Computed values

Within r2SCAN meta-GGA, tetragonal Sc₂Zr₃N₅ (I4/mmm, No. 139) is found to have an E_f of -2.1 eV per atom.

Within r2SCAN meta-GGA, orthorhombic AgAu₂Al₃O₆ (Cmcm, No. 63) is found to have a density of 8.47 g/cm³, an energy relative to the most stable decomposition products of 0 meV atom⁻¹ and a crystal binding energy relative to isolated atoms of 5.26 eV per atom.

Pd6AuAl (P4/mmm) was studied in r2SCAN meta-GGA, where its computed bandgap equals 0.0 eV.

Ga2Si2O7 (P21/c) was studied in r²SCANh, where its E_f equals -2.6 eV per atom.

Within r²SCAN+rVV10, a neutral vacancy on the Te sublattice in 2H-molybdenum ditelluride is found to have a total magnetic moment change ΔM upon vacancy formation of 0.00 μ_B.

Within r2SCAN meta-GGA, rhombohedral Ir₃Sb₂Te₆ (R-3, No. 148) is found to have a net magnetization of 0.0 Bohr magnetons per atom.

Measurements on AlF3 (R-3c) find a formation enthalpy of -360.8 kcal/mol (298 K). rhombohedral aluminium fluoride was studied in r2SCAN meta-GGA, where its E_f equals -3.9 eV per atom.

Within r2SCAN meta-GGA, the (01-11) surface of AgAu2 (P-3m1) is found to have a work function Φ of 4.9 eV.

YMnSi (P4/nmm) was studied in SCAN, where its largest atomic magnetic moment equals 3.53 μ_B, its saturation magnetization equals 0.00 T, its absolute DOS spin polarization at E_F equals 0.00 % and its energy change from FM to the most stable non-FM ordering equals -199 meV per magnetic atom.

Within r2SCAN meta-GGA, monoclinic Mg₃HfTi₅O₃N₆ (C2/m, No. 12) is found to have a modulus of rigidity (G) of 172 GPa and a modulus of elasticity in tension of 414 GPa.

Within r²SCAN+rVV10, a neutral vacancy on the Se sublattice in rhombohedral CdAlSbSe (R3m, No. 160) (Se-rich) is found to have a formation enthalpy of 3.4 eV.

trigonal CsNaAgSb (P-3m1, No. 164) was studied in r²SCAN+rVV10, where its Wulff area fraction of the main facet family equals 68 %, its flatness of the equilibrium crystal shape equals 4.33, its crystal elongation from the Wulff construction equals 1 and its formation energy at a particle size of 5 nm equals -0.325 eV per atom.